Al2B2N3P in P-6m2, hexagonal was studied in LDA, where its hole effective mass mh* harmonically averaged over directions equals 0.199 m_0.
ordered Sc0.25Al0.25Ga0.5N in Pm, monoclinic ([001], [100] shear strain component = +5.4%) was studied in GGA-PBEsol (remark: doubtful), where its hole effective mass mh* harmonically averaged over directions equals 2.224 m_0.